1. α-cristobalite SiO2(101) surface with 4.9 single silanol groups/nm², reaction O-Sn(OMe)3* + NH3 → O-Sn(NH2)(OMe)2* + MeOH (co-reactant's ligand exchange; following O-H* + Sn(OMe)4 → O-Sn(OMe)3* + MeOH; the grafted Sn is bonded to one O and one OH of the surface), periodic cell with a 1.63 nm² cross section: HSE06-D3(BJ)//r2SCAN+rVV10 with a CCSD(T) cluster correction (remark: not checked against measurements) energy of adsorption of the unreacted species (exothermic taken as negative) -1.08 eV, ΔE_rxn (separated reactants → separated products) 0.42 eV, reaction energy ΔE from non-interacting reactants to adsorbed products, desorption not included -0.45 eV, desorption energy E_des of the gaseous product 0.87 eV
2. Ge(111), with one Br on each top Ge atom, etch step (*Ge)3GeBr + HF(g) → (*Ge)3GeF + HBr(g) (HF replacing Br), 1.25 nm² cell: r2SCAN+rVV10 (remark: not checked against measurements) adsorption energy of the unreacted molecule (negative = exothermic) -0.21 eV, ΔE_rxn (separated reactants → separated products) 0.48 eV, final-state energy before desorption, relative to the separated reactants 0.20 eV, desorption energy (E_des) of the gas-phase product 0.28 eV
3. Si(100) (2×1) surface with two H per dimer, one on each dimer atom, reaction Si-H* + Mn(EtCp)2 → Si-Mn(EtCp)* + EtCpH (ligand exchange on a hydrogen-ended surface), 1.18 nm² slab cell: rev-vdW-DF2//r2SCAN+rVV10 (remark: not checked against measurements; the gas's spin state is unsure) precursor-state adsorption energy before reaction (negative = bound) -1.82 eV, ΔE_rxn from the separated reactants to the separated products 0.02 eV
4. β-Si3N4(0001) (NH2: 6.0/nm², NH: 6.0/nm²), reaction N-H* + Zr(OMe)4 → N-Zr(OMe)3* + MeOH (first ligand exchange), periodic cell with a 1.50 nm² cross section: r2SCAN+rVV10 (remark: not checked against measurements) energy of adsorption of the unreacted species (exothermic taken as negative) -1.19 eV, ΔE_rxn (separated reactants → separated products) 0.23 eV, energy of the separated products relative to the separated reactants for the best site identified -0.45 eV, reaction energy ΔE from non-interacting reactants to adsorbed products, desorption not included -0.71 eV, desorption energy E_des of the gaseous product 0.94 eV
5. α-Al2O3(0001) hydroxylated to 15.3 bridging OH/nm², reaction O-H* + SiMe(NMe2)3 → O-SiMe(NMe2)2* + HNMe2 (first ligand exchange), periodic cell with a 1.37 nm² cross section: RPBE//r2SCAN+rVV10 (remark: not checked against measurements) energy of adsorption of the unreacted species (exothermic taken as negative) 0.41 eV, ΔE_rxn (separated reactants → separated products) 0.66 eV, energy of the separated products relative to the separated reactants for the best site identified 0.50 eV, reaction energy ΔE from non-interacting reactants to adsorbed products, desorption not included 0.84 eV, desorption energy E_des of the gaseous product -0.18 eV